Calculated properties

formula & symmetry & system & method & result \\
\hline
LiTl$_2$GaF$_6$(11$\bar{2}$0) surface & P$\bar{3}$m1 & 11.7 Å thin film & HSEsol & ionization potential 8.22 eV \\
Rb2ZrBr6 & - & (111) film, about 12 Å thick (on the ordered crystal's own axes), with Cs for the outermost Rb & HISS & ionization potential 7.37 eV \\
platinum & - & (111)-oriented film, thickness ~9 Å, Pd replacing the outermost Pt atoms & HSE06 hybrid DFT & calculated E$_{gap}$ 0.00 eV \\
MnO2 & - & (001) film, about 10 Å thick, with S for the outermost O & PBEsol+DMFT & largest persistent d-electron local moment in the paramagnet 3.064 Bohr magnetons; maximum instantaneous local moment of a d shell 3.339 Bohr magnetons \\